First-principles data

## V3GeN (Cmcm)
r²SCAN results
hyperbolic window width: 0.00 eV
average imaginary part of the interband relative permittivity (800–2500 nm): 43